DFT results

Task: estimate the r²SCAN result for RhAs (space group P63/mmc) (on the lattice of RhSb).
Answer: lowest optical phonon at the zone centre (negative if imaginary) -80.62 cm⁻¹

Task: estimate the HSE result for HfZrS2Te2 (space group P-3m1) (+1.5% biaxial strain in the (0001) plane).
Answer: density of states within about 0.2 eV of the Fermi level 0.226 states/eV per atom

Q: What does PET-OMAD-S (machine-learned potential) give for Ag3PSe4 (space group P-43m)?
A: The shear modulus (Hill average) is 13.55 GPa, the Young's modulus (Hill average) is 37.62 GPa, the elastic constant C11 is 67.96 GPa, the elastic constant C12 is 49.67 GPa, the elastic constant C44 is 17.65 GPa and the Poisson's ratio (Hill average) is 0.388.

Task: estimate the GGA-PBEsol result for Zr3Al3Si2C4 (space group P-3m1).
Answer: bulk modulus 152 GPa

Task: estimate the r²SCAN result for Ca2Cu3Ga (space group Cm).
Answer: density 5.002 g/cm³, mean distance to the nearest neighbour 2.673 Å, lattice constant a 9.987 Å, lattice constant b 4.385 Å, lattice constant c 7.121 Å and β of the conventional cell 133.5 °

Q: What does r2SCAN+SOC give for Al4NP2Sb (space group P3m1)?
A: The volume is 19.7 Å³ per atom.

Task: estimate the HSE result for ordered Ta1.5Nb0.5Co (space group Fmm2).
Answer: lowest optical phonon at the zone centre (negative if imaginary) 83.85 cm⁻¹

Q: What does SevenNet-l3i5 (machine-learned potential) give for CdHg4SeTe4 (space group R3m)?
A: The energy of formation is -0.24 eV per atom.

Q: What does HSE give for Hf3TiZn4 (space group Im-3m) (remark: doubtful: the cell and its end members may not have kept one structure)?
A: The energy of mixing from TiZn and HfZn in the P4/mmm structure is 32.62 meV/atom.

Task: estimate the HISS+SOC result for Ba2LiAuAs2 (space group P-6m2) (+2% biaxial strain in the (10-10) plane).
Answer: energy relative to the unstrained cell 6.733 meV/atom and mean in-plane stress, positive in tension 1.912 GPa

Task: estimate the r²SCAN result for β-TeO3 (at 2 GPa).
Answer: lowest optical phonon at the zone centre (negative if imaginary) 230.7 cm⁻¹, mean lattice thermal conductivity at 300 K 64.82 W/(m K), lattice thermal conductivity across the c axis at 300 K 54.88 W/(m K), lattice thermal conductivity along the c axis at 300 K 84.70 W/(m K) and mean lattice thermal conductivity at 300 K with a single isotope of each element 67.44 W/(m K)

Task: estimate the GGA-PBEsol result for Ag3VS2Te2 (space group Cmm2) (remark: doubtful).
Answer: static permittivity 8.9

Task: estimate the r²SCAN result for Ca2PdIn (space group P4/mmm).
Answer: volume 24.8 Å³ per atom

Q: What does GGA-PBEsol give for Ir3RhP4S4 (space group R3)?
A: The energy of formation is -0.85 eV per atom.

Task: estimate the r²SCAN result for Rb2LuSbTe4 (space group P2/m).
Answer: energy of formation -1.09 eV per atom

Q: What does r²SCAN give for In5GaP2Bi4 (space group C2) (on the lattice of In5GaAs2Bi4) (remark: without LO-TO splitting)?
A: The top optical phonon is 284 cm⁻¹.